First-principles data

Task: estimate the DFT-HSE06 result for the O-site F dopant in a-InGaZnO₄ (at an O site originally bonded to Ga at 1.92 Å, Zn at 2.00 Å, Ga at 2.11 Å, In at 2.25 Å) (remark: a learned potential made the glass; not checked against measurements; one site in one model).
Answer: reaction energy for filling the oxygen vacancy with ½F₂ (charge state 0 → +1, Fermi level at the CBM, negative if favorable) -5.08 eV and reaction energy for filling the oxygen vacancy with ½F₂ (charge state +2 → +1, Fermi level at the CBM, negative if favorable) -4.73 eV

Task: estimate the PBEsol ΔSCF on r2SCAN+rVV10 geometries result for a surface O atom (bonded to Si, and to Mo of the adsorbate; 0.4 Å below the adsorbate-free surface's top heavy atom) beside the adsorbed product of the step O-MoCl4* + HCOOH → O-MoCl3(O2CH)* + HCl (earlier: MoCl5 binds at O-H and loses Cl as HCl) on α-cristobalite SiO2(101) with 4.9 single silanols per nm² (coverage 0.61 per nm²) (remark: its lab check passed, but had no case like this; the product may have lower forms).
Answer: O 1s core-level binding energy (CLBE, from the surface's pre-adsorption vacuum level, aligned to one measured peak) 538.56 eV and binding energy offset of the oxygen 1s photoemission peak from the substrate's own peak 0.61 eV